{"formula": "Ba3Sn2", "sg": "P43212", "case": "(100) surface, 9.8 Å film", "xc": "DFT-LDA", "vacuum work function [eV]": 2.8}
{"formula": "2H-NbSe2", "sg": "P6_3/mmc, no. 194", "case": "O_Se, 1 of 16 replaced", "xc": "rVV10", "electronic density of states near the Fermi level (within about 0.4 eV) [states/eV per atom]": 0.718}
{"formula": "Mg2Rh4SnGe", "sg": "P4/mmm, no. 123", "case": "neutral Ge_Mg (14-fold site), 32 atoms/cell", "xc": "HSE06 hybrid DFT", "electronic density of states near the Fermi level (within about 0.4 eV) [states/eV per atom]": 0.346}
{"formula": "Zr3FeAl3Si2", "sg": "P31m, no. 157", "case": "neutral V_Si, 27-atom cell, chemical potentials of the pure elements", "xc": "PET-OMat-S (machine-learned potential)", "defect formation enthalpy ΔH_f [eV]": 2.4}
{"formula": "Sc6Te3SeS2", "sg": "C2/m, no. 12", "xc": "HSE06 hybrid DFT", "electronic density of states near the Fermi level (within about 0.4 eV) [states/eV per atom]": 0.347}
{"formula": "InBi", "sg": "P4/nmm, no. 129", "xc": "GGA-PBEsol", "a-axis length [Å]": 4.896, "c-axis length [Å]": 4.885, "expt.": "a = 5, c = 4.77 Å (PH4I type (B10))"}
{"formula": "NbGaF6", "sg": "R-3, no. 148", "case": "Zr_Nb, 1 of 4 replaced", "xc": "GGA-PBEsol", "remark": "doubtful", "total magnetization of the cell [μB]": 1}
{"formula": "MgAgCl3", "sg": "R-3, no. 148", "xc": "PET-MAD-S 1.6 (machine-learned potential)", "lowest zone-center optical phonon frequency (negative if imaginary) [cm^-1]": 39.74}
{"formula": "Pd2NiSe4", "sg": "Imma, no. 74", "case": "neutral V_Ni, 28 atoms/cell", "xc": "HSEsol", "electronic density of states near the Fermi level (within about 0.4 eV) [states/eV per atom]": 0.401}
{"formula": "La3Bi2S", "sg": "P-3m1", "case": "C substituting for S, 1 in 4", "xc": "r2SCAN+SOC", "remark": "doubtful: it includes the strain energy of another functional's geometry", "substitutional energy [eV]": 5.0}
{"formula": "In2PBi", "sg": "I-42d, no. 122", "case": "neutral V_In, 32-atom cell, chemical potentials of the pure elements", "xc": "MACE-MPA-0+D3(BJ) (machine-learned potential)", "defect formation enthalpy ΔH_f [eV]": 1.2}
{"formula": "In5GaSe4S2", "sg": "P3m1", "case": "neutral Ga interstitial, 36-atom cell, from the pure elements", "xc": "HSE06+D3(BJ)", "remark": "doubtful: it includes the strain energy of another functional's geometry", "defect formation enthalpy ΔH_f [eV]": 1.7}